First-principles data

trigonal C2Cd2TaTi3 [P3m1] was studied in PBEsol+DMFT, where its largest lasting moment of a d shell in the paramagnet equals 0.125 μB, its largest instantaneous moment of a d shell equals 1.578 μB and its mass enhancement of the quasiparticles equals 1.098.
Within PBEsol+DMFT, orthorhombic CoSi2Y [Cmcm] is found to have a largest lasting moment of a d shell in the paramagnet of 0.075 μB, a largest instantaneous moment of a d shell of 1.323 μB and a mass enhancement of the quasiparticles of 1.144.
Within PBEsol+DMFT, Zn2In3MnS8 [R-3m] is found to have a largest lasting moment of a d shell in the paramagnet of 3.988 μB and a largest instantaneous moment of a d shell of 4.109 μB.
Within PBEsol+DMFT, γ′-tetracobalt nitride (-1% uniaxial strain parallel to [001]) is found to have a largest lasting moment of a d shell in the paramagnet of 1.698 μB and a largest instantaneous moment of a d shell of 1.904 μB.
Within PBEsol+DMFT, anhydrous copper nitroprusside (C5CuFeN6O) is found to have a largest lasting moment of a d shell in the paramagnet of 0.739 μB and a largest instantaneous moment of a d shell of 1.526 μB.
Within PBEsol+DMFT, orthorhombic Cr2PtRh [Cmmm] (remark: not the ground state) is found to have a largest lasting moment of a d shell in the paramagnet of 1.080 μB, a largest instantaneous moment of a d shell of 2.369 μB and a mass enhancement of the quasiparticles of 2.055.
orthorhombic Ba2O22Ti13 [Cmce] was studied in PBEsol+DMFT, where its largest lasting moment of a d shell in the paramagnet equals 0.319 μB, its largest instantaneous moment of a d shell equals 1.379 μB and its mass enhancement of the quasiparticles equals 1.468.
Cr3Fe [Cmcm] (-0.8% biaxial strain in the (001) plane) was studied in PBEsol+DMFT, where its largest lasting moment of a d shell in the paramagnet equals 1.145 μB, its largest instantaneous moment of a d shell equals 2.033 μB and its mass enhancement of the quasiparticles equals 2.141.
Within PBEsol+DMFT, Mo5CrN6 [C2/m] is found to have a largest lasting moment of a d shell in the paramagnet of 2.806 μB and a largest instantaneous moment of a d shell of 3.030 μB.
Within PBEsol+DMFT, tetragonal AuBa2CoN [P4/mmm] (-1% (001) biaxial strain) is found to have a largest lasting moment of a d shell in the paramagnet of 1.073 μB, a largest instantaneous moment of a d shell of 1.788 μB and a mass enhancement of the quasiparticles of 2.784.
MgZrPdIn [F-43m] was studied in PBEsol+DMFT, where its largest lasting moment of a d shell in the paramagnet equals 0.012 μB, its largest instantaneous moment of a d shell equals 0.717 μB and its mass enhancement of the quasiparticles equals 1.007.
orthorhombic AuNb4 [Fmmm] was studied in PBEsol+DMFT, where its largest lasting moment of a d shell in the paramagnet equals 0.090 μB, its largest instantaneous moment of a d shell equals 1.748 μB and its mass enhancement of the quasiparticles equals 1.103.
cubic BiHoNi [F-43m] was studied in PBEsol+DMFT, where its largest lasting moment of a d shell in the paramagnet equals 0.023 μB and its largest instantaneous moment of a d shell equals 0.942 μB.
orthorhombic MoSe8V2 [Cmm2] was studied in PBEsol+DMFT, where its largest lasting moment of a d shell in the paramagnet equals 0.205 μB, its largest instantaneous moment of a d shell equals 1.793 μB and its mass enhancement of the quasiparticles equals 1.143.
monoclinic AuCuNi2Se8 [C2/m] (constrained to the Ni2CuAuTe8 lattice) was studied in PBEsol+DMFT, where its largest lasting moment of a d shell in the paramagnet equals 0.185 μB, its largest instantaneous moment of a d shell equals 1.105 μB and its mass enhancement of the quasiparticles equals 1.201.
trigonal Ba3O9Rh2Sr [P-3m1] (under an applied pressure of 3 GPa) was studied in PBEsol+DMFT, where its largest lasting moment of a d shell in the paramagnet equals 1.145 μB and its largest instantaneous moment of a d shell equals 1.780 μB.